DFT (PBE) predicts that MnPdPtCo [P4mm, No. 99] (remark: without LO-TO splitting) has an ω$_{max}$(Γ) of 230 cm⁻¹. HSE06@PBE predicts that ZrGeO$_{4}$ (zirconium germanate) [P$\bar{4}$m2, No. 115] has a theoretical E$_{g}$ (direct) of 2.714 eV.